Computed values

compound  symmetry  system  functional  remark  result
V2CuSi  P4/mmm, no. 123  -  HISS  doubtful  ⟨vF⟩ 5.069 10⁵ m/s
lanthanum(II) bromide  R3m, no. 160  (0001) biaxial strain, ε = +1.2%  r2SCAN+D4  -  ⟨vF⟩ 1.020 10⁵ m/s; E_strain 1.859 meV atom⁻¹; direction-averaged in-plane stress σip (positive for tension) 0.671 GPa
MoNi2Ga  P4/mmm, no. 123  -  BEEF-vdW  doubtful  ⟨vF⟩ 3.305 10⁵ m/s
trigonal barium silicide  -  pressure: 2 GPa  hybrid DFT (HSE06)  doubtful  ⟨vF⟩ 6.236 10⁵ m/s
Sc2AuIn  P4/mmm, no. 123  pressure: 0.5 GPa  hybrid DFT (HSE06)  doubtful  ⟨vF⟩ 6.142 10⁵ m/s
Ru3Ir  Pmm2, no. 25  -  MS2  doubtful  ⟨vF⟩ 5.517 10⁵ m/s
Ru2SiP  P4/mmm  -  hybrid DFT (HSE06)  doubtful  ⟨vF⟩ 6.569 10⁵ m/s
TaPd  P4/nmm, no. 129  (001) biaxial strain, ε = -1.5%  HISS  doubtful  ⟨vF⟩ 6.605 10⁵ m/s
NbAl  Fd-3m  on the lattice of WAl  r2SCAN+D3(BJ)-ATM  doubtful  ⟨vF⟩ 4.529 10⁵ m/s
AgSbSn  I4mm, no. 107  -  PBEsol+SOC  doubtful  ⟨vF⟩ 7.866 10⁵ m/s
TaPd2  Immm, no. 71  (001) biaxial strain, ε = +1.2%  hybrid DFT (HSE06)  -  ⟨vF⟩ 5.989 10⁵ m/s; E_strain 5.036 meV atom⁻¹; direction-averaged in-plane stress σip (positive for tension) 4.228 GPa
MgMoAu2  P4/mmm, no. 123  -  BLYP  -  ⟨vF⟩ 5.451 10⁵ m/s
ScRhNiZn  F-43m  -  LAK  -  ⟨vF⟩ 3.393 10⁵ m/s
HfTi2Zn  P4/mmm, no. 123  -  DFT (LDA)  doubtful  ⟨vF⟩ 2.123 10⁵ m/s
ZrVAl2  P4/mmm, no. 123  -  DFT (LDA)  doubtful  ⟨vF⟩ 3.629 10⁵ m/s
WAgGa2  P4/mmm, no. 123  -  DFT (r2SCAN)  doubtful  ⟨vF⟩ 6.792 10⁵ m/s
Sr2Ag  I4/mmm, no. 139  -  hybrid DFT (HSE06)  -  ⟨vF⟩ 4.838 10⁵ m/s
LaY2Sn  P4/mmm, no. 123  -  DFT (LDA)  doubtful  ⟨vF⟩ 3.127 10⁵ m/s
CaYPt2  P4/mmm, no. 123  +1.5% strain applied along the [001] axis  MS0  doubtful  ⟨vF⟩ 6.921 10⁵ m/s
MgScPdSn  F-43m, no. 216  -  HISS  doubtful  ⟨vF⟩ 6.455 10⁵ m/s
HfSi  P63/mmc  -  DFT (LDA)  doubtful  ⟨vF⟩ 4.872 10⁵ m/s
WZrGe2  P-6m2, no. 187  keeping the WTiGe2 lattice  DFT (LDA)  -  ⟨vF⟩ 4.095 10⁵ m/s
NiAs-type ScTe  P63/mmc  -1% biaxial strain in the (11-20) plane  TPSS  doubtful  ⟨vF⟩ 2.921 10⁵ m/s
YRhC2  Amm2, no. 38  -  SCAN+rVV10  doubtful  ⟨vF⟩ 3.689 10⁵ m/s
CaAuB  P-6m2, no. 187  keeping the CaIrB lattice  DFT (LDA)  doubtful  ⟨vF⟩ 5.613 10⁵ m/s
Hf2SiGe  Amm2  on the lattice of Ti2SiGe  PBEsol+SOC  doubtful  ⟨vF⟩ 5.144 10⁵ m/s
L12 TiPt3  Pm-3m  -  WC+SOC  -  ⟨vF⟩ 2.260 10⁵ m/s
L12 VPt3  -  -2% strain applied along the [111] axis  LAK  doubtful  ⟨vF⟩ 3.161 10⁵ m/s
CuZn2Ga  P4/mmm  -  r2SCAN+SOC  doubtful  ⟨vF⟩ 9.661 10⁵ m/s
RuPtGa2  Fm-3m, no. 225  -  TM  doubtful  ⟨vF⟩ 4.483 10⁵ m/s
La2IrRh  Fm-3m, no. 225  -  vdW-DF-cx  doubtful  ⟨vF⟩ 3.444 10⁵ m/s
Heusler ZrAu2In  Fm-3m, no. 225  -  PBEsol+SOC  doubtful  ⟨vF⟩ 6.863 10⁵ m/s